Simulation summary

At the PBEsol level, TiS2 (space group P42/mnm) shows a lowest optical phonon at the zone centre (negative if imaginary) of 54.28 cm⁻¹.

At the PBEsol level, trigonal Al5GaAs6 (space group P3m1) shows a lowest optical phonon at the zone centre (negative if imaginary) of 41.63 cm⁻¹, a mean lattice thermal conductivity at 300 K of 41.31 W/(m K), a lattice thermal conductivity across the c axis at 300 K of 46.49 W/(m K) and a mean lattice thermal conductivity at 300 K with a single isotope of each element of 41.52 W/(m K).